According to transition-state theory on rev-vdW-DF2//r2SCAN+rVV10, the reaction O-H* + Ru(EtCp)2 → O-Ru(EtCp)* + EtCpH (Ru(EtCp)2 = bis(ethylcyclopentadienyl)ruthenium) at a full inhibitor layer of acetylacetone (enol) (bound by Hacac + OH* → C5H7O2* + H2O; 3.6 per nm²) on a-Al2O3 slab with 7.2 surface OH per nm² (10 Pa gas pressure, 1.11 nm² cell) (remark: not checked against measurements; crowded by its periodic images; from a constrained structure, not a true saddle; one patch of a glass that a learned potential made; the slab has a lower form; with estimated vibrations) has a log10 of the rate constant from the adsorbed state in s⁻¹ at 250 °C of -32.9.

According to transition-state theory on rev-vdW-DF2//r2SCAN+rVV10, the reaction [C11H19O2]* + MoCl5 → Cl* + [C11H19O2]MoCl4 at a full inhibitor layer of 2,2,6,6-tetramethyl-3,5-heptanedione (enol) (bound by Hthd + NH2* → C11H19O2* + NH3; 1.7 per nm²), less one molecule per cell, on NH2/NH-terminated amorphous Si3N4 (4.3 NH2/nm², 4.3 NH/nm²) (10 Pa gas pressure, 1.16 nm² cell) (remark: not checked against measurements; a higher saddle may lie on the way; from a constrained structure, not a true saddle; its edge-sharing tetrahedra may be unusually reactive; one patch of a glass that a learned potential made; the adsorbed precursor is ionized, so this holds only at about one per cell; the reference layer relaxed to a lower form; the slab has a lower form; with estimated vibrations) has a log10 of the rate constant from the adsorbed state in s⁻¹ at 400 °C of -14.5.

At the transition-state theory on rev-vdW-DF2//r2SCAN+rVV10 level, the reaction Mo(cht)(CO)3 → Mo(cht)(CO)2* + CO (Mo(cht)(CO)3 = tricarbonyl(cycloheptatriene)molybdenum) at a full inhibitor layer of acetic acid (bound by AcOH + OH* → C2H3O2* + H2O; 3.4 per nm²) on a-SiO2 slab with 4.1 surface OH per nm² (10 Pa gas pressure, 1.45 nm² cell) (remark: not checked against measurements; a spectator ligand has slipped on or left its metal; a structure isn't fully relaxed; from a constrained structure, not a true saddle; one patch of a glass that a learned potential made; the slab has a lower form; with estimated vibrations) shows a log10 of the rate constant from the adsorbed state in s⁻¹ at 250 °C of -9.7.

At the transition-state theory on rev-vdW-DF2//r2SCAN+rVV10 level, the reaction Ru(dmbd)(CO)3 → C9H9O3Ru* + H* (by C-H scission; Ru(dmbd)(CO)3 = tricarbonyl(2,3-dimethylbutadiene)ruthenium) at a full inhibitor layer of ethanol (bound by EtOH → C2H5O* + ½ H2; 5.7 per nm²), less one molecule per cell, on clean Ru(0001) (10 Pa gas pressure, 1.57 nm² cell) (remark: not checked against measurements; an unconfirmed saddle; the inhibitors move aside, over an unknown barrier; with estimated vibrations) shows a log10 of the rate constant from the adsorbed state in s⁻¹ at 250 °C of -2.7.

At the transition-state theory on optB88-vdW//r2SCAN+rVV10 level, the reaction O-[C3H9Si]* + MoCl5 → O-MoCl4* + [C3H9Si]Cl at a full inhibitor layer of (dimethylamino)trimethylsilane (bound by SiMe3(NMe2) + H* → SiC3H9* + C2H7N; 2.5 per nm²) on a-HfO2 slab with 6.7 surface OH per nm² (10 Pa gas pressure, 1.19 nm² cell) (remark: not checked against measurements; an unconfirmed saddle; one patch of a glass that a learned potential made; other bonds change too; with estimated vibrations) shows a log10 of the rate constant from the adsorbed state in s⁻¹ at 400 °C of -0.6.

According to transition-state theory on optB88-vdW//r2SCAN+rVV10, the reaction HfCl4 → HfCl3* + Cl* at a full inhibitor layer of benzaldehyde (bound by benzaldehyde → C7H5O* + ½ H2; 2.0 per nm²), less one molecule per cell, on clean W(110) (10 Pa gas pressure, 1.48 nm² cell) (remark: not checked against measurements; with estimated vibrations) has a log10 of the rate constant from the adsorbed state in s⁻¹ at 250 °C of 11.6.